DFT results

Calculations on zircon-type LuPO4 (I41/amd) with HSE06 yield a calculated minimum direct band gap of 7.99 eV, a calculated SOC-corrected band gap of 7.99 eV, a density ρ of 6.46 g/cm3 and an energy relative to competing phases of -159 meV/atom. Experimentally, LuPO4 (I41/amd) has a band gap of 8.27 eV (approximate value) and a density of 6.5 g/cm³ (single crystal, Ce-activated).